Computed values

Q: What does DFT (r2SCAN) give for NbNi2Si2 (I4/mmm, No. 139)?
A: The vF (rms) is 3.70 10⁵ m/s.

Task: estimate the DFT (r2SCAN) result for SrTeO3 (strontium tellurite) (Pc, No. 7) (spin polarisation off).
Answer: E_form -2.01 eV/atom

Q: What does hybrid DFT (HSE06) give for ZnIn2I4 (P2_1, No. 4)?
A: The computed E_gap is 2.97 eV.

Q: What does DFT (r2SCAN) give for LaFe12B6 (R-3m, No. 166)?
A: The volume is 10.7 Å3/atom.